Q: What does RPBE-D3(0) on r2SCAN+rVV10 geometries give for a lone CO molecule on free-standing monolayer 1H-MoS₂ with one Mo and its full shell of six S neighbours removed (chemisorbed) (remark: one such state, which may not be the lowest)?
A: The magnitude of the strongest oppositely oriented atomic moment, PAW-sphere integration is 0.37 Bohr magnetons and the maximum atomic magnetic moment, absolute value integrated over the PAW sphere is 0.43 Bohr magnetons.